atomic H adsorbed on Al-terminated RuAl(100) precovered with 13.6 H per nm², 1.61 nm² cell | r2SCAN+rVV10//rev-vdW-DF2 (remark: the same calculation in rev-vdW-DF2 missed its lab check on clean surfaces) | energy of formation from H2(g) -0.18 eV
β-Ga2O3 [No. 12], pair made of a calcium substitutional on gallium and a zirconium substitutional on gallium, charge 0, on the Ga site with 6 O at 1.94 to 2.07 Å, atom: Zr with 6 O at 1.96 to 2.19 Å, part of the defect | PBEsol ΔSCF on r2SCAN geometries (remark: such values missed their lab check, which had only other elements) | Zr 3d core-level binding energy shift relative to substitutional Zr on the Ga site in charge state +1 -0.60 eV